We ran DFT (r2SCAN) on NbRhSb (space group #216) (remark: doubtful) and found that its N(E) within ~0.2 eV of E$_{F}$ is 0.746 states/eV per atom and its average Fermi velocity is 2.488 10⁵ m/s.
When cadmium hexafluorozirconate (001) (space group #225) (thickness t = 12.7 Å) is calculated with r2SCAN+rVV10, the electron affinity is 3.7 eV.
When an As atom occupying a S lattice site (site 2 of 4) in ordered In$_{0.375}$Ga$_{0.625}$Se$_{0.5}$S$_{0.5}$ (space group #1) (substituted fraction x = 1/8) is calculated with DFT (LDA) (remark: doubtful), the total spin moment m$_{s}$ of the cell is 0.067 Bohr magnetons and the highest spin moment of any atom is 0.012 Bohr magnetons.
We ran hybrid DFT (HSE06) on a Pd atom occupying a Sb lattice site (site 2 of 2) in GST124 (space group #160) (substituted fraction x = 1/8) (remark: doubtful: the moment doesn't fit the electron count, so bands are partly filled on this k-mesh) and found that its computed occupied-unoccupied gap is 0.000 eV, its total spin moment m$_{s}$ of the cell is 1.5 Bohr magnetons and its highest spin moment of any atom is 0.574 Bohr magnetons.
We ran r2SCAN+SOC on MgLaIrGe$_{2}$ (100) (space group #119) (thickness t = 8.3 Å) (remark: doubtful: it includes the strain energy of another functional's geometry) and found that its surface formation energy is 1.3 J/m2.
We ran TPSS on Ca$_{2}$PF (010) (space group #59) (thickness t = 10.6 Å) and found that its E$_{vac}$ − E$_{VBM}$ is 2.1 eV.
When a Cd atom occupying a Ga lattice site in HfZn$_{3}$Ga$_{3}$ (space group #166) (substituted fraction x = 1/12) is calculated with DFT (r2SCAN), the length of lattice vector a is 5.563 Å, the c-axis lattice parameter is 14.14 Å, the average nearest-neighbor distance at the 10-coordinate dopant site is 2.851 Å and the ΔV$_{atom}$/V$_{atom}$ is 1.498 %.
When CaPdAl$_{2}$Ge (space group #42) is calculated with PET-MAD-S 1.6 (machine-learned potential), the Hill shear modulus is 41.54 GPa, the E$_{VRH}$ is 106.2 GPa, the Voigt-Reuss-Hill Poisson ratio ν$_{VRH}$ is 0.278, the longitudinal wave velocity of the polycrystalline aggregate is 5.333 km s⁻¹, the S-wave velocity of the polycrystalline material is 2.958 km s⁻¹ and the Debye temperature (elastic) is 366.9 K.
When an ultrathin sheet of SbTeCl (space group #156) (2 monolayers) is calculated with HSE06+D3(BJ), the computed electronic band gap is 1.0 eV.
We ran hybrid DFT (HSE06) on Y substituting for Eu in Eu2MgSi2O7 (space group P-421m) (1 in 8) and found that its ΔE$_{sub}$ is 1.6 eV.
When MgPd5Zn2 (space group I4/mmm) is calculated with vdW-DF-C09, the computed electronic band gap is 0.0 eV.
We ran DFT (PBEsol) on Sc substituting for Ti in Ti2NbSi2 (space group P4/mbm) (1 in 12) and found that its ΔE$_{sub}$ is 0.4 eV.
We ran DFT (r2SCAN) on ZrRu$_{2}$Ge$_{2}$ (space group #139) and found that its volume per atom is 17 Å³/atom.
We ran DFT (r2SCAN) on TlNiGaF$_{6}$ (11-20) (space group #149) (thickness t = 5.2 Å) and found that its magnetic moment is 0.2 μB per atom.
When CaRuSn (100) (space group #129) (thickness t = 6.8 Å) is calculated with PET-OMAD-S (machine-learned potential), the surface formation energy is 1.2 J/m2.
When Ca$_{2}$PbSnO$_{6}$ (space group #14) is calculated with r2SCAN+rVV10 (remark: doubtful), the m$_{h}$* (harmonic average over directions) is 2.044 m_0.